Calculated properties

DFT (r2SCAN) predicts that a free-standing 1.21 nm thick (100) film of TaAs (I41md) (7 atomic layers, 300 K, current along [001]) (remark: not checked against measurements; magnetic here, unlike the bulk, perhaps spuriously; functionals differ widely on its moments) has a ballistic conductance per width (Fermi level shifted by -0.2 eV) of 2.19 G₀/nm, a ballistic conductance per width (Fermi level shifted by -0.1 eV) of 2.37 G₀/nm, a ballistic conductance per width (Fermi level shifted by +0.1 eV) of 0.965 G₀/nm and a ballistic conductance per width (Fermi level shifted by +0.2 eV) of 1.35 G₀/nm. RPBE gives a single Co adatom on Cu(111) (remark: the same calculation in r2SCAN+rVV10 missed its lab check on metal adatoms) an adsorption energy from the free atom (negative if bound) of -2.401 eV. r²SCAN+rVV10//rev-vdW-DF2 predicts that the reaction Al(MeCp)Cl* → Al(MeCp)* + Cl* on Al/Sc-terminated Al3Sc(111) (remark: the same calculation in rev-vdW-DF2 missed its lab check) has an activation barrier from the adsorbed reactant of 0.04 eV. HSE06 (partly with r²SCAN force constants) + T-matrix and Boltzmann transport predicts that substitutional W on the Hf site in monoclinic hafnium oxide (charge +2, no free-carrier scattering, averaged over directions) (remark: the same calculation in r2SCAN missed its lab check on dopants that give free carriers; the defect's scattering is probably a little low; the change in the bonds probably reaches beyond the atoms calculated; the host's anharmonic force constants fit less well than usual) has a lattice thermal conductivity at 300 K (1e17 defects/cm³) of 13.1 W/(m K), a lattice thermal conductivity at 300 K (1e18 defects/cm³) of 13.0 W/(m K), a lattice thermal conductivity at 300 K (1e19 defects/cm³) of 12.9 W/(m K), a lattice thermal conductivity at 300 K (1e20 defects/cm³) of 12.0 W/(m K) and a lattice thermal conductivity at 300 K (1e21 defects/cm³) of 8.20 W/(m K).